compound  symmetry  case  functional  remark  result
step Ni(CH3)Cl* + H* → NiCl* + CH4* on Ni2Al3(10-11) with Al termination  -  -  RPBE//rev-vdW-DF2  this method puts whole depositions too far uphill  reaction energy (each species adsorbed separately) -0.12 eV
F2Mg  P42/mnm  rutile-type structure, uniaxial tension along [100], other stresses relaxed  r2SCAN  -  true tensile stress (at 30% tensile strain) 16.6 GPa; true tensile stress (at 32.5% tensile strain) 15.9 GPa
amorphous multicomponent oxide with In, Ga and Zn cations in a mole ratio of 2:3:1  -  O atom (bonded to 2 In, 1 Ga and 1 Zn at 1.86 to 2.45 Å), melt-quench model no. 8, without defects  HSE06 on r2SCAN geometries  such values missed their lab check; a learned potential made the glass  quadrupole coupling C_Q of ¹⁷O -1.29 MHz
α-cristobalite SiO2(101) with 4.9 single silanols per nm²  -  reaction O-Cu(hfac)* + H2 → O-CuH* + Hhfac (co-reactant's ligand exchange; following O-H* + Cu(hfac)2 → O-Cu(hfac)* + Hhfac; the grafted Cu is bonded to one O of the surface), 1.63 nm² cell  transition-state theory on r2SCAN+rVV10  this method missed its lab check on barriers; the products lie above the transition state  log10 of the rate of crossing the barrier in s⁻¹ (from the gas at 1 Torr, per free site, 100 °C) -8.5; log10 of the rate of crossing the barrier in s⁻¹ (from the gas at 1 Torr, per free site, 200 °C) -5.9; log10 of the rate of crossing the barrier in s⁻¹ (from the gas at 1 Torr, per free site, 300 °C) -4.2; log10 of the rate of crossing the barrier in s⁻¹ (from the gas at 1 Torr, per free site, 400 °C) -3.0; log10 of the rate constant of crossing the barrier in s⁻¹ (from the adsorbed state, 100 °C) -3.3; log10 of the rate constant of crossing the barrier in s⁻¹ (from the adsorbed state, 200 °C) -0.3
CH3CH2CH2CH3 on the (100) surface of iridium  -  -  RPBE//rev-vdW-DF2  the same calculation in rev-vdW-DF2 missed its lab check  adsorption energy (negative if bound) 0.28 eV; formation energy (against CH4(g) and H2(g)) 2.66 eV
*CH3CCH2 → *CH3CCH + *H on the Si/Ti-terminated Ti5Si3(0001) facet  -  -  harmonic transition-state theory on rev-vdW-DF2  this method missed its lab check on barriers; the program warned about an electronic state; no saddle, as the path falls straight to the products  log10 of the backward rate constant in s⁻¹ (300 °C, per site at unit coverages) -3.9
a free-standing (101) film of 6 cation layers cut from rutile (P42/mnm) GeO2  -  2×1 cell, with 2 HF taken up on each face per 46 Å² cell  r2SCAN+rVV10  not checked against measurements  mean bond length in cation layer 1 (counted from the surface, mean of both faces) 1.863 Å; mean bond length in cation layer 2 (counted from the surface, mean of both faces) 1.887 Å; mean bond length in cation layer 3 (counted from the surface, mean of both faces) 1.888 Å
InGaZnO4 in the amorphous state  -  O vacancy holding one H (charge 0; as H on metal; the missing O was bonded to 1 In, 2 Ga and 1 Zn; nearest metals Ga at 1.8 Å, Zn at 2.1 Å, In at 2.3 Å, Ga at 2.4 Å and In at 3.3 Å)  HSE06  not checked against measurements; a learned potential made the glass; a separate and much higher structure than the next lower charge's; it may ionize in a larger cell  energy relative to the mean of the two neighbouring charge states (positive if this form is never stable) 1.66 eV
monoclinic O2Zr  P21/c  Ti_Zr-v_O complex, charge 0, spin 1, on the O site with 3 Zr at a mean 2.09 Å, about C1 symmetry, nucleus: O with 4 Zr at 2.10 to 2.28 Å, 4.92 Å from the atom with the most spin  r2SCAN on HSE06 geometries  in a test radical the isotropic part was over 25% off the all-electron value  isotropic ¹⁷O hyperfine coupling a -2.97 MHz; axial ¹⁷O hyperfine coupling b (A∥ = a + 2b) -0.61 MHz
B-La co-doped h-BN-like AlN (4.17% B, 4.17% La of cation sites), constrained to be planar  -  relaxed lattice parameters and positions (zero stress), one Al44B2La2N48 SQS, no configurational averaging  r2SCAN+rVV10  -  effective coordination number of N 4.0; mean bond length of N 1.901 Å
clean Pt(111)  -  ordered monolayer of the alkyne C14H26 (R-C≡CH → RCC* + ½ H2, R = dodecyl), packing density 4.28 molecules/nm², 2 per supercell  rev-vdW-DF2  not checked against measurements  reaction energy per molecule (from the uncoated surface and the gas, negative if favourable) -2.18 eV; reaction energy per area (from the uncoated surface and the gas, negative if favourable) -9.3 eV/nm²; work function of the uncoated surface 5.99 eV
amorphous indium zinc oxide with an atomic In:Zn ratio of 2:1  -  In atom (bonded to 5 O and 1 H; to 5 O without the defect; 2.04 Å from the defect) at an O vacancy holding one H (charge -1; as H on metal; the missing O was bonded to 4 In; nearest metals In at 1.7 Å, In at 2.4 Å, In at 2.5 Å, In at 2.5 Å and Zn at 2.8 Å)  HSE06 on r2SCAN geometries  such values missed their lab check, which had only other elements; a learned potential made the glass; it may ionize in a larger cell; metals trap two of the electrons, and in HSE06 such forms are almost never as stable as charge +1; includes a lasting rearrangement of the glass  quadrupole coupling C_Q of ¹¹⁵In 322 MHz
alpha-Al2O3  R-3c  Zn_Al-Zn_Al complex, charge +1, spin 3/2, about C1 symmetry, nucleus: O with 2 Al at 1.87 to 1.95 Å and 2 Zn at 1.99 to 2.05 Å, with the most spin  HSE06  the ground state is unsure  net p spin on the atom (in its PAW sphere) 0.384 electrons
polar orthorhombic (Pca21) HfO2 with La on 12.5% of the cation sites and compensating vacancies on 3.12% of the O sites, with the dopants filling adjacent cation planes in turn, normal to the polar phase's c axis  -  stress-free, Hf28La4O62 cell  r2SCAN+rVV10  the polar phase is strongly distorted  mean Bader charge of La 2.14 e; mean Bader charge of Hf 2.72 e; mean Bader charge of O -1.37 e
SiH(NMe2)3 adsorbed on a free monolayer of WSe2  -  molecularly adsorbed at 0.66 per nm²  rev-vdW-DF2//r2SCAN+rVV10  not checked against measurements  adsorption energy (negative if bound) -0.56 eV
clean NiSi(010) (Pnma setting, b the shortest axis)  -  Pt atom (in C2H6Pt; bonded to 2 C, and to 2 Si and 2 Ni of the surface) of reacted Pt(MeCp)Me3 (split into C2H6Pt (on Ni and Si), C6H7 (on Ni and Si) and CH3 (on Si)), surface coverage 0.89 nm⁻²  RPBE ΔSCF on r2SCAN+rVV10 geometries  its lab check passed, but had no case like this; the thin slab distorts; the surface is metastable, as it has a lower form; its calibration, in a metal, may not carry over; other products may be lower; less sure for a transition metal in a compound  core-level Pt 4f7/2 binding energy (from the Fermi level, calibrated to one measured line) 72.05 eV